{"compound": "CH3CH2I* → CH3CHI* + H* on Ru(0001) precovered with 1.3 dmbd nm⁻²", "system": "1.59 nm² cell, dmbd: 2,3-dimethylbutadiene", "method": "harmonic transition-state theory on r2SCAN+rVV10//rev-vdW-DF2", "remark": "the same calculation in rev-vdW-DF2 missed its lab check on clean surfaces' barriers; any barrier to entering the layer is left out; only an estimate, as no saddle converged; further bonds break past the saddle", "log10 of the reactive sticking coefficient at 300 °C, neglecting site blocking by the layer": -2.1}
{"compound": "reaction Mo(CH2CHCH2)Cp(CO)2* → Mo(CH2CHCH2)Cp(CO)* + CO* on Mo(321) precovered with 10.8 H per nm²", "system": "cell cross-section 1.67 nm^2", "method": "harmonic transition-state theory on RPBE//rev-vdW-DF2", "remark": "the saddle has no imaginary mode on a rigid slab; may be too fast, as any rise to the separated fragments isn't counted", "log10 of the reactive sticking coefficient at 300 °C, neglecting site blocking by the layer": -13.4}
{"compound": "conversion of adsorbed HCOOH to adsorbed HCOO plus adsorbed hydrogen on Rh(211) covered beforehand by 1.7 hfac per nm²", "system": "1.78 nm² cell, hfac: hexafluoroacetylacetonate", "method": "harmonic transition-state theory on rev-vdW-DF2", "remark": "this method missed its lab check on clean surfaces' barriers; the layer has a lower arrangement that the search missed; the search may have missed a lower arrangement of the layer; any barrier to entering the layer is left out", "log10 of the reactive sticking coefficient at 300 °C, neglecting site blocking by the layer": 0.0}